When TaCoGa (P-6m2) is calculated with r2SCAN, the (ρλ)_max (worst transport axis) is 16.6 ×10⁻¹⁶ Ω m².
When Y₂IrPt₃Ge₄ (P4̄m2, #115) is calculated with r2SCAN, the 450 nm reflectance is 41 %, the 550 nm reflectance is 47 %, the 633 nm reflectance is 56 % and the 650 nm reflectance is 57 %.